{"formula": "C", "sg": "Fd-3m", "case": "Zr on C's site, neutral", "xc": "r²SCAN + T-matrix and Boltzmann transport", "remark": "this method missed its lab check", "threshold defect concentration (lowering the lattice thermal conductivity at 300 K by 10%) [cm⁻³]": 1e+18, "threshold defect concentration (lowering the lattice thermal conductivity at 300 K by 50%) [cm⁻³]": 1.4e+19}
{"formula": "indium gallium zinc oxide (ZnInGaO₄)", "sg": "R3m, rhombohedral", "case": "point defect B_In, ordered model, charge state 0, off-center B after relaxation, akin to a vacancy–interstitial complex, orientationally averaged", "xc": "r²SCAN + T-matrix and Boltzmann transport", "remark": "this method missed its lab check; the real, disordered material conducts heat much less well", "threshold defect concentration (lowering the lattice thermal conductivity at 300 K by 10%) [cm⁻³]": 2e+19, "threshold defect concentration (lowering the lattice thermal conductivity at 300 K by 50%) [cm⁻³]": 3.2e+20}
{"formula": "zinc-blende BP", "sg": "F-43m", "case": "interstitial Ni, neutral", "xc": "PBEsol (partly with r²SCAN force constants) + T-matrix and Boltzmann transport", "remark": "the same calculation in r2SCAN missed its lab check", "threshold defect concentration (lowering the lattice thermal conductivity at 300 K by 10%) [cm⁻³]": 3e+18, "threshold defect concentration (lowering the lattice thermal conductivity at 300 K by 50%) [cm⁻³]": 6.4e+19}
{"formula": "zinc-blende indium phosphide", "case": "point defect Hᵢ, defect charge -1, carrier-phonon scattering not included", "xc": "r²SCAN + T-matrix and Boltzmann transport", "remark": "this method missed its lab check on dopants that give free carriers; the defect's scattering is probably a little low; rough, as an atom is too loosely held to be harmonic", "threshold defect concentration (lowering the lattice thermal conductivity at 300 K by 10%) [cm⁻³]": 2.3e+18, "threshold defect concentration (lowering the lattice thermal conductivity at 300 K by 50%) [cm⁻³]": 3.3e+19}
{"formula": "3C-silicon carbide", "case": "point defect Te_C, q = +1, 1 unpaired spin, without phonon-carrier scattering", "xc": "HSE06 (partly with r²SCAN force constants) + T-matrix and Boltzmann transport", "remark": "the same calculation in r2SCAN missed its lab check on dopants that give free carriers; the defect's scattering is probably a little low; leaves out scattering by the defect's spin or reorientation; may not be converged in the phonon mesh", "threshold defect concentration (lowering the lattice thermal conductivity at 300 K by 10%) [cm⁻³]": 1.5e+18, "threshold defect concentration (lowering the lattice thermal conductivity at 300 K by 50%) [cm⁻³]": 3.7e+19}
{"formula": "wurtzite aluminum nitride", "sg": "P6₃mc, hexagonal", "case": "point defect O_N, off-site O, q = -1, direction-averaged, carrier scattering not included", "xc": "HSE06 (partly with r²SCAN force constants) + T-matrix and Boltzmann transport", "remark": "the same calculation in r2SCAN missed its lab check on dopants that give free carriers; the defect's scattering is probably a little low", "threshold defect concentration (lowering the lattice thermal conductivity at 300 K by 10%) [cm⁻³]": 2.7e+18, "threshold defect concentration (lowering the lattice thermal conductivity at 300 K by 50%) [cm⁻³]": 4.3e+19}
{"formula": "zinc-blende AlAs", "sg": "F-43m", "case": "C on As's site, charge -1, no free-carrier scattering", "xc": "HSE06 (partly with r²SCAN force constants) + T-matrix and Boltzmann transport", "remark": "the same calculation in r2SCAN missed its lab check on dopants that give free carriers; the defect's scattering is probably a little low", "threshold defect concentration (lowering the lattice thermal conductivity at 300 K by 10%) [cm⁻³]": 5.6e+18, "threshold defect concentration (lowering the lattice thermal conductivity at 300 K by 50%) [cm⁻³]": 8.6e+19}
{"formula": "α-Al2O3", "sg": "R-3c", "case": "Pd on Al's site, charge +1, no free-carrier scattering, averaged over directions", "xc": "r²SCAN + T-matrix and Boltzmann transport", "remark": "this method missed its lab check on dopants that give free carriers; the defect's scattering is probably a little low", "threshold defect concentration (lowering the lattice thermal conductivity at 300 K by 10%) [cm⁻³]": 3.5e+19, "threshold defect concentration (lowering the lattice thermal conductivity at 300 K by 50%) [cm⁻³]": 5.8e+20}
{"formula": "beta-Si3N4", "sg": "P63/m", "case": "interstitial Fe, charge +1, 3 unpaired electrons, no free-carrier scattering, averaged over directions", "xc": "HSE06 (partly with r²SCAN force constants) + T-matrix and Boltzmann transport", "remark": "the same calculation in r2SCAN missed its lab check on dopants that give free carriers; the defect's scattering is probably a little low; leaves out scattering by the defect's spin or reorientation; this method makes the pure crystal's conductivity far too high; a defect's relative effect may be much too large", "threshold defect concentration (lowering the lattice thermal conductivity at 300 K by 10%) [cm⁻³]": 1.2e+19, "threshold defect concentration (lowering the lattice thermal conductivity at 300 K by 50%) [cm⁻³]": 3.6e+20}
{"formula": "wurtzite ZnO", "sg": "P63mc", "case": "Bi on Zn's site, charge +1, no free-carrier scattering, averaged over directions", "xc": "r²SCAN + T-matrix and Boltzmann transport", "remark": "this method missed its lab check on dopants that give free carriers; the defect's scattering is probably a little low", "threshold defect concentration (lowering the lattice thermal conductivity at 300 K by 10%) [cm⁻³]": 4.2e+18, "threshold defect concentration (lowering the lattice thermal conductivity at 300 K by 50%) [cm⁻³]": 9.4e+19}
{"formula": "germanium-I", "case": "point defect Se_Ge, charge-neutral", "xc": "PBEsol (partly with r²SCAN force constants) + T-matrix and Boltzmann transport", "remark": "the same calculation in r2SCAN missed its lab check; rough, as its electronic state depends on the k-points; the host's gap nearly or wholly closes in this functional; the force constants are rough", "threshold defect concentration (lowering the lattice thermal conductivity at 300 K by 10%) [cm⁻³]": 1.5e+19, "threshold defect concentration (lowering the lattice thermal conductivity at 300 K by 50%) [cm⁻³]": 2.3e+20}
{"formula": "zinc-blende GeSi", "case": "point defect Nb_Ge, ordered supercell, defect charge +1, Nb displaced from the lattice site after relaxation, excluding scattering by free carriers", "xc": "PBEsol (partly with r²SCAN force constants) + T-matrix and Boltzmann transport", "remark": "the same calculation in r2SCAN missed its lab check on dopants that give free carriers; from a small supercell, whose images affect the defect strongly; the real, disordered material conducts heat much less well", "threshold defect concentration (lowering the lattice thermal conductivity at 300 K by 10%) [cm⁻³]": 3.7e+18, "threshold defect concentration (lowering the lattice thermal conductivity at 300 K by 50%) [cm⁻³]": 5.1e+19}
{"formula": "cubic boron arsenide", "sg": "F-43m, cubic", "case": "point defect Ru_B, defect charge +1, carrier-phonon scattering not included", "xc": "r²SCAN + T-matrix and Boltzmann transport", "remark": "this method missed its lab check on dopants that give free carriers", "threshold defect concentration (lowering the lattice thermal conductivity at 300 K by 10%) [cm⁻³]": 5.3e+17, "threshold defect concentration (lowering the lattice thermal conductivity at 300 K by 50%) [cm⁻³]": 5.9e+18}
{"formula": "cubic boron nitride", "case": "point defect As_N, defect charge +2, carrier-phonon scattering not included", "xc": "HSE06 (partly with r²SCAN force constants) + T-matrix and Boltzmann transport", "remark": "the same calculation in r2SCAN missed its lab check on dopants that give free carriers; the defect's scattering is probably a little low; rough, as its electronic state depends on the k-points; the force constants are rough", "threshold defect concentration (lowering the lattice thermal conductivity at 300 K by 10%) [cm⁻³]": 1.8e+18, "threshold defect concentration (lowering the lattice thermal conductivity at 300 K by 50%) [cm⁻³]": 3e+19}
{"formula": "monoclinic HfO2", "sg": "P21/c", "case": "Y on Hf's site, charge -1, no free-carrier scattering, averaged over directions", "xc": "r²SCAN + T-matrix and Boltzmann transport", "remark": "this method missed its lab check on dopants that give free carriers; the defect's scattering is probably a little low; the host's anharmonic force constants fit less well than usual", "threshold defect concentration (lowering the lattice thermal conductivity at 300 K by 10%) [cm⁻³]": 1.7e+20}
{"formula": "wurtzite GaN", "sg": "P63mc", "case": "interstitial Cu, charge +1, no free-carrier scattering, averaged over directions", "xc": "PBEsol (partly with r²SCAN force constants) + T-matrix and Boltzmann transport", "remark": "the same calculation in r2SCAN missed its lab check on dopants that give free carriers; the defect's scattering is probably a little low", "threshold defect concentration (lowering the lattice thermal conductivity at 300 K by 10%) [cm⁻³]": 5.1e+18, "threshold defect concentration (lowering the lattice thermal conductivity at 300 K by 50%) [cm⁻³]": 7.9e+19}